formula, space group, case, method, result
orthorhombic ordered Cd0.5Zn0.5S0.5Se0.5, Pmm2, -, r2SCAN meta-GGA, a 4.050 Å; cell length b 4.051 Å; c-axis length 17.48 Å
high-pressure clinoenstatite (magnesium metasilicate), -, "Fe_Si center, 8.33% Fe", HSE06 hybrid DFT, a 9.459 Å; cell length b 8.845 Å; c-axis length 5.041 Å; mean distance between the dopant and its 4 nearest neighbours 1.781 Å; volume change per atom 0.931 %
Fe6Pt5Ni, Immm, -, DFT (PBEsol), a 3.744 Å; cell length b 7.418 Å; c-axis length 11.24 Å
orthorhombic Cd3Hg3SeTe5, Pmm2, -, DFT (PBEsol), a 4.559 Å; cell length b 4.562 Å; c-axis length 19.22 Å